Calculated properties

| formula | functional | remark | thermodynamic energy threshold E<sub>thr</sub> at 0 K [eV] |
|---|---|---|---|
| the gas-phase ion-pair formation e⁻ + InHF → InH⁺ + F⁻ + e⁻ | r²SCAN-D4//ωB97X-D3(BJ) | not checked against measurements | 8.41 |
| gas-phase dissociative ionization e⁻ + AlCl2(NMe3) → AlCl2⁺ + NMe3 + 2 e⁻ | r²SCAN-D4//ωB97X-D3(BJ) | not checked against measurements | 9.37 |